First-principles data

PBEsol gives neutral V_O in CaCu3Sn4O12 (space group #204) (40-atom cell, from the pure elements) (remark: doubtful) a formation energy of 3.38 eV.
PET-OMat-S (machine-learned potential) gives neutral V_Si in Sr2CuSi (space group #160) (28-atom cell, from the pure elements) a formation energy of 1.61 eV.
SevenNet-l3i5 (machine-learned potential) gives neutral Mg_Y in MgYSc2O (space group #123) (30-atom cell, from the pure elements) a formation energy of 0.67 eV.
SevenNet-0 (machine-learned potential) gives a neutral Rh vacancy in RhPt3Al4 (space group R3) (32-atom cell, from the pure elements) a formation energy of 1.62 eV.
r2SCAN predicts that neutral Ti_Ta in TiTaSi (space group #157) (27-atom cell, from the pure elements) has a formation energy of -0.39 eV.
PBEsol+D3(BJ) predicts that a neutral Se-on-Te antisite in Cd3ZnSe3Te (space group R3m) (32-atom cell, from the pure elements) (remark: doubtful: it includes the strain energy of another functional's geometry) has a formation energy of -0.28 eV.
HSE06 gives neutral V_C (site 1 of 2) in Ge6C (space group #160) (42-atom cell, C-rich) (remark: doubtful: it includes the strain energy of another functional's geometry) a formation energy of -1.86 eV.
PBEsol gives a neutral P-on-S antisite in NaPdPS4 (space group Fmmm) (28-atom cell, from the pure elements) a formation energy of 1.64 eV.
HSE06+D3(BJ) gives neutral V_Pt (site 3 of 4) in Pt4S4Se3Te (space group #6) (24-atom cell, from the pure elements) (remark: doubtful: it includes the strain energy of another functional's geometry) a formation energy of 3.28 eV.
HSE06 gives neutral Li_i in ordered GeS0.375Te0.625 (space group #8) (32-atom cell, from the pure elements) (remark: doubtful: it includes the strain energy of another functional's geometry) a formation energy of -0.05 eV.
PBEsol gives neutral V_Zn in Mn2ZnC (space group #194) (32-atom cell, from the pure elements) a formation energy of 2.31 eV.
LAK gives neutral V_O (site 8 of 8) in BiTeO4 (space group #9) (24-atom cell, from the pure elements) (remark: doubtful: it includes the strain energy of another functional's geometry) a formation energy of 2.22 eV.
WC gives neutral As_Co in Sc5Co2As (space group #69) (32-atom cell, from the pure elements) (remark: doubtful: it includes the strain energy of another functional's geometry) a formation energy of -2.42 eV.
HSE06 gives a neutral Ga vacancy in VMnGa (space group I4mm) (27-atom cell, from the pure elements) (remark: doubtful: it includes the strain energy of another functional's geometry) a formation energy of 2.32 eV.
r2SCAN gives a neutral vanadium antisite on the Zn site in V2ZnN (space group #166) (28-atom cell, from the pure elements) a formation energy of -0.22 eV.
r2SCAN gives neutral V_Mg (next to 5 Al, 5 Mg and 2 Sr) in SrMg7Al5 (space group #8) (26-atom cell, from the pure elements) a formation energy of 0.86 eV.